Task: estimate the PBE in a virtual crystal result for strained W–4Os (glide component −1%) (remark: counted from the easy core).
Answer: hard-core energy 128 meV per b

Task: estimate the PBE in a virtual crystal result for W deformed by −0.6% (glide) and +1% (normal) (remark: counted from the easy core).
Answer: hard-core energy 133 meV per b